{"compound": "TiN(111) with a mixed O/OH termination (O:OH = 2:1) filling all sites of the next N layer", "system": "surface Ti atom (bonded to 3 O, and to Cl of the adsorbate; 0.6 Å above the adsorbate-free surface's top heavy atom) beside adsorbed atomic Cl, adsorbed at a surface density of 1.08 × 10¹⁴ per cm²", "method": "PBEsol ΔSCF on r2SCAN+rVV10 geometries", "remark": "its lab check passed, but had no case like this; an idealized termination; its calibration, in a metal, may not carry over; a bond of the surface opens", "Ti 2p3/2 core-level binding energy relative to EF (calibrated against one experimental peak) [eV]": 455.65}